{"compound": "tetragonal ZrTa2WC4", "space_group": "#119", "system": "neutral W vacancy defect (v_W), 32-atom simulation cell", "method": "LDA+SOC", "average DOS within approximately ±0.4 eV of the Fermi level [states/eV per atom]": 0.316}
{"compound": "orthorhombic LaPt2Au2", "space_group": "#71", "method": "DFT-HSE06", "average DOS within approximately ±0.4 eV of the Fermi level [states/eV per atom]": 0.255, "Voigt–Reuss–Hill shear modulus [GPa]": 21.56, "E_VRH [GPa]": 61.17, "highest Γ-point phonon frequency of the simulation cell [cm-1]": 185.8, "Poisson's ratio (Hill)": 0.419, "longitudinal wave velocity of the polycrystalline aggregate [km s⁻¹]": 3.212}
{"compound": "Ti3Se4", "space_group": "P63/m", "system": "Ga substituting for Ti, 5.56% Ga", "method": "MS1", "average DOS within approximately ±0.4 eV of the Fermi level [states/eV per atom]": 0.599}
{"compound": "tetragonal Pd5AuIn2", "space_group": "#139", "system": "neutral Pd vacancy defect (v_Pd) (next to 4 In and 8 Pd), 32-atom simulation cell", "method": "DFT-r2SCAN", "remark": "doubtful", "average DOS within approximately ±0.4 eV of the Fermi level [states/eV per atom]": 0.420}